Simulation summary

Formula; Symmetry; Theory; Result
Na2CsSbO4; I-42m, No. 121; r2SCAN; "electron mass (in the ab plane) 0.48 m_e; electron mass (along c) 0.45 m_e"
GaCoV; P6_3/mmc, No. 194; r2SCAN; "electrons per atom (filled shells, Ga 4p) 2.6; band centre from the Fermi level (filled shells, Ga 4p) -3.69 eV"
CeZrMoO6; P42nm; r2SCAN+U; mean spins with what they induce (Mo) 2 μB
ZnZr2C; R-3m, No. 166; r2SCAN; "colour CIELAB (L*) 69; colour CIELAB (a*) 9; colour CIELAB (b*) -8; colour CIELAB (C*) 12"
ZnBa2B2S6; C2/m, No. 12; r2SCAN; "gap slope with pressure -28.6 meV/GPa; computed gap slope with log volume 1.06 eV; computed least direct gap slope with log volume 0.80 eV; hydrostatic bulk modulus 37.0 GPa"
CaY2Cu2; P4/mbm; r2SCAN; "width of hyperbolic range 0.00 eV; mean interband ε2 from 800 to 2500 nm 42"
MgGeP; R-3m, No. 166; r2SCAN; "mean Bader charge (Mg) 1.62 e; mean Bader charge (Ge) 0.21 e; mean Bader charge (P) -1.83 e"
Ba2SrB2O6; R-3m, No. 166; r2SCAN; "gap slope with pressure 77.8 meV/GPa; computed gap slope with log volume -5.85 eV; computed least direct gap slope with log volume -5.85 eV; hydrostatic bulk modulus 75.1 GPa"